Calculated properties

NbRb$_{3}$Se$_{3}$Te (space group Cmc2$_{1}$), ordered Cm structure with 40% unlike-atom pairs by DFT-LDA → hole mass (harmonic mean over directions) 1.239 m_e
Cu$_{2}$Ga$_{2}$HgS$_{5}$ (space group Cm) by r2SCAN meta-GGA → hole mass (harmonic mean over directions) 0.349 m_e